Computed values

With TASK, we obtain for a stack of Al2O3 on Ga-terminated GaAs(001) (interface 1, the upper cation-terminated (001) face of GaAs against Al2O3) (remark: one small model of the interface; the same calculation in HSE06 missed its lab check) an energy by which the VBM of amorphous Al$_2$O$_3$ lies below the VBM of GaAs of 2.35 eV and a ΔE$_C$ = E$_C$(a-Al$_2$O$_3$) − E$_C$(GaAs) of 2.21 eV.

Calculations on a surface Ge atom (bonded to H and 3 Ge; 2.1 Å below the surface's top heavy atom; one of 4 alike) of Ge(100)-(2×1), with one SH and one H on each dimer, and every SH on the same side of the row with r2SCAN on r2SCAN+rVV10 geometries yield a Ge Bader charge (ground state) of 0.30 e, a Bader charge of Ge with the core hole (hole charge included) of -0.01 e and a range of initial-state Ge 3d5/2 core-level shifts among like atoms (max − min) of 0.05 eV.

Calculations on Sn on Al's site in wurtzite AlN (P63mc) (charge +1, no free-carrier scattering, 1e20 defects/cm³, averaged over directions) with HSE06 (partly with r2SCAN force constants) + T-matrix and Boltzmann transport (remark: the same calculation in r2SCAN missed its lab check on dopants that give free carriers) yield a κ$_{lat}$ at 300 K with the defects modeled as pure mass disorder of 141 W/mK.

With r2SCAN + T-matrix and Boltzmann transport, we obtain for Ta on B's site in BN (F-43m) (neutral, 2 unpaired electrons, 1e20 defects/cm³) (remark: this method missed its lab check; leaves out scattering by the defect's spin or reorientation) a κ$_{lat}$ at 300 K with the defects modeled as pure mass disorder of 318 W/mK and a phonon thermal conductivity at 300 K with defect-induced force-constant changes but no mass difference of 308 W/mK.

With RPBE//r2SCAN+rVV10, we obtain for the reaction Si2H6(g) + H* → SiH3* + SiH4(g) (exchange with a surface group; the molecule's Si atom gives one of its own H atoms to the leaving group, and takes the surface's) at a surface Si atom on Si(001)-(2×1):H with a single C atom directly beneath the reaction site (2.36 nm² cell) (remark: not checked against measurements) an adsorption energy before reaction (negative if bound) of 0.37 eV, an overall reaction energy, from separated reactants to separated products of 0.10 eV, a reaction energy ΔE, separated reactants → adsorbed products (before desorption) of 0.26 eV and a desorption energy of the gas-phase product of -0.16 eV.

With optB88-vdW//rev-vdW-DF2, we obtain for Rh(111) with adsorbed cyclo-CCH(O)CH$_2$CH$_2$CCHCH$_2$CH$_2$ (remark: the same calculation in rev-vdW-DF2 missed its lab check) a formation energy taking H$_2$O(g), CH$_4$(g) and H$_2$(g) as reference states of 7.16 eV.

Calculations on antipolar Pbca-Hf$_{0.5}$Zr$_{0.5}$O$_2$ with 3.12% of the host cations replaced by cadmium and 1.56% of the oxygen sites left vacant to compensate (stress-free, one quasi-random Zr16Hf15CdO63 cell) with LDA (remark: not checked against measurements) yield a total energy relative to the ferroelectric orthorhombic phase (Pca21) of -13.5 meV per formula unit.

Calculations on the cleavage of the Si–Si bond in the Si cluster model SiH$_2$(SiH$_3$)-SiH$_3$ by HF in water (no further explicit waters, etchant at 1 mol/L, direct path with no adduct) with LC-ωPBE-D3(BJ)/SMD//B3LYP-D4 (remark: this method missed its lab check) yield a ΔG‡(25 °C, largest rise from reactants or any earlier minimum) of 191.7 kJ mol⁻¹ and a log10 of the Eyring rate constant per bond (s⁻¹) at 25 °C and 1 M etchant of -20.8.

Calculations on SiI$_3$OC(CH$_3$)(CHC(CH$_3$)(O))(ads) → SiI$_2$OC(CH$_3$)(CHC(CH$_3$)(O))(ads) + I(ads) on NiSi$_2$(111) (Si-terminated) with optB88-vdW//rev-vdW-DF2 (remark: not checked against measurements; a lower, chelated state may have been missed) yield a surface reaction energy ΔE, each adsorbate in its own cell of -1.10 eV.

With ωB97M-V/SMD//B3LYP-D4, we obtain for the second intermediate in the aqueous cleavage of the Si-F bond of Si(OSiH3)2(OH)-F (a cluster model of fluorinated SiO2) by water (helped by HF) (3 further explicit waters, etchant at 1 mol/L, associative path; at this point: adduct) a Si-F WBO (bond to leaving group) of 0.48, an intrinsic atomic orbital partial charge on the central silicon atom of 1.91 e and an IAO partial charge of the leaving fluorine atom of -0.65 e.

With r2SCAN+rVV10 with spin–orbit coupling, we obtain for substitutional Cu on the Pt site in freestanding 1T-PtSe$_2$ monolayer (remark: such values missed their lab check) an E(-/2-) - E$_{VBM}$ of 2.03 eV, an E$_{CBM}$ - E(-/2-) of -0.63 eV and a defect level ε(-1/-2) with respect to the vacuum level of -3.72 eV.

Calculations on free-standing monolayer WS2 (2H) under 2% biaxial compression with rev-vdW-DF2 (remark: such values missed their lab check) yield a VBM relative to the vacuum level of -5.84 eV.

Calculations on the neutral complex [WO(OH)3(H2O)2] in water (distorted Oh, 2S+1 = 2) with ωB97M-V/SMD//B3LYP-D4 with no outer waters yield a HOMO energy of -7.814 eV, a lowest virtual orbital energy ε$_L$ (possibly a diffuse state) of 0.632 eV, an implicit solvation energy of -193.9 kJ mol⁻¹ and a μ of 13.62 D.

Calculations on the F$_{N}$–Al$_{Ga}$ complex in wurtzite GaN (charge +2, atom: F with 1 Al at 1.88 Å and 3 Ga at 2.31 to 2.41 Å, part of the defect) with PBEsol ΔSCF on r2SCAN geometries (remark: such values missed their lab check, which had only other elements) yield a F 1s binding energy minus that of fluorine substituting for nitrogen in charge state +2 of 0.43 eV.

With ωB97M-V//ωB97X-D3(BJ), we obtain for the gas-phase dissociative ionization e⁻ + TiF4(PMe3) → TiF3(PMe3)⁺ + F + 2 e⁻ (remark: not checked against measurements) a thermodynamic threshold (T = 0 K) of 11.86 eV.

Calculations on the etch step *Hf + *OH + HCl(g) + H2O(g) → *Hf-Cl + H2O(g) + H2O(g) (HCl turning OH into H2O, with H2O as the proton's relay) on monoclinic HfO$_2$(001) with 7.6 bridging OH nm⁻² (1.06 nm² cell) with rev-vdW-DF2//r2SCAN+rVV10 (remark: not checked against measurements; a better way to the gas may need less; no saddle was found) yield an overall energy barrier, desorption included (largest energy rise from any state to any later state) of 1.79 eV.